DFT results

Within r2SCAN, the 11 O atoms (those within 4 Å of the defect) at an O vacancy (charge +2; the missing O was bonded to 1 In and 2 Ga; nearest metals Ga at 2.4 Å, Zn at 2.7 Å, Ga at 2.7 Å, In at 2.8 Å and Zn at 2.8 Å) in amorphous InGaZnO4 (cooled at 3 K/ps) (remark: not checked against measurements; a learned potential made the glass; without the cell's charged background, about 0.2 eV higher per unit of positive charge) is found to have a mean O 1s binding energy shift in the initial-state approximation, relative to the same atoms without the defect of 0.14 eV.